Q: What does DFT-LDA give for Pca2₁ ZrO$_2$ with 3.12% Sr on cation sites, compensated by vacancies on 1.56% of O sites (film orientation (111), biaxial strain 0%, alloy model: one Zr$_{31}$SrO$_{63}$ SQS, domain state: single, tensor axes: 1 = long axis, 3 = P direction from the fluorite reference) (remark: not checked against measurements)?
A: The stress-form piezoelectric constant (e33) is -1.76 C m⁻², the stress-form piezoelectric constant (e31) is -1.01 C m⁻², the stress-form piezoelectric constant (e32) is -1.81 C m⁻², the stress-form piezoelectric constant (e15) is -0.15 C m⁻² and the stress-form piezoelectric constant (e24) is 0.71 C m⁻².

Q: What does r2SCAN meta-GGA give for polar o-HfO$_2$ co-doped on the cation sublattice with La (6.25%) and Nb (6.25%) (film orientation (001), biaxial strain -2%, alloy model: one Hf$_{28}$La$_2$Nb$_2$O$_{64}$ SQS, domain state: single, tensor axes: 1 = long axis, 3 = P direction from the fluorite reference) (remark: not checked against measurements)?
A: The stress-form piezoelectric constant (e33) is -0.79 C m⁻², the stress-form piezoelectric constant (e31) is -1.24 C m⁻², the stress-form piezoelectric constant (e32) is -1.38 C m⁻², the stress-form piezoelectric constant (e15) is -0.08 C m⁻² and the stress-form piezoelectric constant (e24) is 0.87 C m⁻².